Computed values

baddeleyite-type HfO$_{2}$, vacancy on the oxygen sublattice, on the O site with 4 Hf neighbours at a mean 2.20 Å, net spin 0 μB at charge 0 and 1 μB at charge -1 | r2SCAN | configuration coordinate displacement ΔQ for the 0/-1 transition 2.16 amu^½ Å | peak atomic displacement for the 0/-1 charge-state pair 0.09 angstrom